{"formula": "Si: silicon with 1 B, 1 N and 2 H added, and 1 Si removed, structure dc87a0", "xc": "PBEsol", "energy relative to the starting structure [eV]": -3.25}